DFT results

Calculations on calcium lead tungsten oxide (Ca2PbWO6) [C2/m, No. 12] with r2SCAN+rVV10 (remark: doubtful: the cell and its end members may not have kept one structure) yield an enthalpy of mixing ΔH_mix from the C2/m end members Ca3WO6 and Pb3WO6 of 65.72 meV atom⁻¹.